* bare TiN(100), tetrakis(dimethylamido)hafnium adsorbed on a full inhibitor layer of butylphosphonic acid (bound by BuPO3H2 → PC4H10O3* + ½ H2; 5.6 per nm²), less one molecule per cell,, 1.78 nm² cell: optB88-vdW//r2SCAN+rVV10 (remark: not checked against measurements) molecular adsorption energy (negative if bound) -0.81 eV
* SiH3(NEt2) adsorbed on α-cristobalite SiO2(101) with 4.9 single silanols per nm², coverage 0.61 per nm², intact: RPBE-D3//r2SCAN+rVV10 (remark: the same calculation in r2SCAN+rVV10 missed its lab check) adsorption energy (negative if bound) -0.81 eV